crystal  symmetry  case  method  calculated E_g [eV]
Mg2OTe3  P21, No. 4  -  r2SCAN+D4  1.24
AgBiF4  I41/amd, No. 141  (001) biaxial strain, ε = +0.8%  hybrid DFT (HSE06)  4.97
ordered In0.75Al0.25P0.75Sb0.25  R3m, No. 160  at the lattice parameters of In3AlAs3Sb  HISS+SOC  0.00
gallium niobate  I-4, No. 82  -  DD-RSH-CAM  9.44
Mg2ZnO3  I4/mmm  +2.4% uniaxial strain along [110]  DFT-PBEsol  2.33
L21 Co2ScSn  -  at p = 5 GPa  HISS  0.00
Li7O6Ta  R3, No. 146  (11-20) biaxial strain, ε = -2.25%  DD-RSH-CAM  8.06
AlCu2Nb  P63/mmc, No. 194  -  r2SCAN+D3(BJ)-ATM  0.00
Ba3Mn2S6  I4/mmm  -  hybrid DFT (HSE06)  0.00
Al8P7As  F-43m  on the lattice of Ga8P7As  HISS  2.41
Mg4SnTe5  Immm  -  hybrid DFT (HSE06)  0.20
ZnLa2N2  I4/mmm  -  hybrid DFT (HSE06)  0.00
Cd2Te3Zn  P3m1, No. 156  (0001) biaxial strain, ε = +1%  hybrid DFT (HSE06)  1.53
ordered In0.2Al0.8Sb0.2As0.8  Imm2, No. 44  (001) plane strained biaxially by +1.5%, remaining dimensions unchanged  DFT (r2SCAN)  1.26
Sr4GeS5  I4  at 2 GPa  HSE12  3.31
BBrO3Sn2  P321, No. 150  -  DSH  3.97